Calculated properties

Formula, Symmetry, System, Functional, DOS within ~0.2 eV of E_F [states/eV per atom], avg. Fermi velocity v_F [10⁵ m/s], Strain-induced change in total energy [meV per atom], Average in-plane stress (tensile positive) [GPa]
hcp ruthenium, P6_3/mmc, -0.8% equibiaxial strain in (0001), MS-PBEl, 0.738, 7.206, 4.218, -6.141